Simulation summary

* Al$_3$SbAs$_2$ in Cmcm: HSE06 (remark: doubtful: it includes the strain energy of another functional's geometry) formation energy referenced to the P63/mmc phases of AlAs and AlSb 18.67 meV per atom
* Li2Hf3ZrN6 in Cm: PET-OMat-S (machine-learned potential) aggregate shear-wave velocity V$_S$ 2.912 km/s, Debye characteristic temperature from elastic data 424.6 K
* Ag5Cu, (010) film, about 8 Å thick ({11-20} on the underlying hexagonal axes), with Zn for the outermost Ag: PBEsol calculated bandgap energy 0.0 eV
* Y$_5$NiPb$_3$ in P6$_3$/mcm, Au atom occupying a Ni lattice site, 1 in 4: PBEsol DOS near E$_F$ (about ±0.4 eV) 0.769 states/eV per atom
* (101)-oriented BaFe$_2$Se$_4$ surface in I4/m, 12.9 Å film: vdW-DF-cx (remark: not the ground state; doubtful: it includes the strain energy of another functional's geometry) surface energy 1.0 J m-2
* RuIr in Pmma: r2SCAN+rVV10 DOS near E$_F$ (about ±0.2 eV) 0.886 states/eV per atom, average v$_F$ 5.099 10⁵ m/s
* In$_6$P$_2$AsSb$_3$ in Pm: r2SCAN unit cell dimension a 7.687 angstrom, b lattice parameter 4.428 angstrom, unit-cell edge length c 10.85 angstrom
* CsSrN$_9$ in C2/c, C atom occupying a N lattice site (site 2 of 5), 1 in 36: r2SCAN total spin moment m$_s$ of the cell 1 Bohr magnetons, largest single-site spin moment (m$_{max}$) 0.289 Bohr magnetons
* (110)-oriented Mg$_3$PdAu surface in Cmcm, 9.0 Å film: TM WF 3.8 eV
* (001)-oriented RbNaCdO$_2$ surface in C2/c, 9.6 Å film: HSE06 ionization energy 4.1 eV
* Al2PAs in P-6m2, Si substituting for As, 1 in 9: HSE06 substitution energy E$_{sub}$ 1.7 eV
* KTaN$_2$ in I-42d: PBEsol formation energy from the elements -1.0 eV per atom
* NiAu4 in I4/m, (101) surface, 10.0 Å film: r2SCAN surface energy 1.3 J m-2
* (110)-oriented Hf$_3$SiC surface in Cmcm, 6.5 Å film: BEEF-vdW calculated bandgap energy 0.0 eV
* (100)-oriented ScCoBN surface in P4/nmm, 4.9 Å film: r2SCAN average nearest-neighbour interatomic distance 1.750 angstrom, film thickness measured between the outermost atomic centers 3.393 angstrom, closest atom–atom distance 1.401 angstrom
* NbRuGe in P-6m2, neutral Ru vacancy, 36-atom cell, from the pure elements: PBEsol (remark: doubtful) formation enthalpy 2.4 eV
* (10-10)-oriented BaPdO$_3$ surface in P6$_3$mc, 19.6 Å film: r2SCAN+D3(BJ) surface energy 0.7 J m-2
* Cu$_2$InSn in Pmc2$_1$: HSE06 average volume per atom 18 Å³ per atom
* Mg$_2$LaZn$_3$ in P6/mmm, Ni atom occupying a Zn lattice site, 1 in 18: HSE12 DOS near E$_F$ (about ±0.4 eV) 0.360 states/eV per atom
* ZrGe in Cmcm, (010) surface, 5.0 Å film: PBEsol surface energy 1.5 J m-2
* Rh$_6$Ni$_5$ in P-1: MACE-MPA-0 (machine-learned potential) formation energy from the elements 0.0 eV per atom
* (311)-oriented CaTl$_3$ surface in Pm-3m, 7.2 Å film: HSE06 calculated bandgap energy 0.0 eV [experimental value: bulk CaTl3 (Pm-3m): band gap = 0 eV (a metal, no gap)]
* (10-10)-oriented Ni$_2$Si surface in P-62m, 5.5 Å film: r2SCAN+rVV10 (remark: doubtful: it includes the strain energy of another functional's geometry) surface energy 2.6 J m-2
* ordered Sn$_{0.1875}$Ge$_{0.8125}$ in Cm, In atom occupying a Sn lattice site (site 1 of 3), 1 in 6: HSE06 calculated highest occupied to lowest unoccupied eigenvalue gap 0.000 eV